DFT results

Q: What does r2SCAN give for the tetragonal Al₃CoNi₃Pt (110) surface in P4mm, no. 99 (6.0 Å film)?
A: The calculated electronic band gap is 0.0 eV.

Q: What does HSE12 give for BaSr3Sn2O8 in Amm2?
A: The calculated electronic band gap is 5.0 eV.

Task: estimate the HSE06 result for a (010) film of Cu₂S₃Sn (about 11 Å thick (on the ordered crystal's own axes)) (remark: doubtful).
Answer: calculated electronic band gap 0.9 eV

Q: What does HSE06 give for the (001) surface of Ir6NiGa5 in Immm (6.4 Å film)?
A: The calculated electronic band gap is 0.0 eV.

In experiments on bulk AgInSe2 (chalcopyrite, I-42d), the band gap is 1.24 eV (direct).
Task: estimate the HSE06 result for the (11-20) surface of AgInSe2 in R3m (8.6 Å film).
Answer: calculated electronic band gap 1.5 eV

Task: estimate the r2SCAN result for a (010) film of Ag₅Sn (about 9 Å thick ({110} on the underlying cubic axes), with Cu for the outermost Ag).
Answer: calculated electronic band gap 0.0 eV

Q: What does r2SCAN give for triclinic As₂Cd₄Cs₂KRbSb₂ in P1, no. 1?
A: The calculated electronic band gap is 0.2 eV.

Q: What does r2SCAN give for the rhombohedral Ag₂BaIn₄Rh (112̄0) surface in R3̄m, no. 166 (11.5 Å film)?
A: The calculated electronic band gap is 0.0 eV.